## rock salt MgO
DFT-PBEsol results
cell parameter a: 4.210 Å
crystal density: 3.588 g/cm3
nearest-neighbor distance averaged over all atoms: 2.105 Å
minimum pair distance r_min around Mg sites: 2.105 Å
observed: a = 4.212 Å (NaCl type, 298 K, fine powder, X-ray diffraction), density = 3.58 g/cm³ (Irtran 5)

## Hf2TiGeSi4 [Pm], +2.4% strain applied along the [010] axis
DFT-PBE results
volume: 17.0 Å³/atom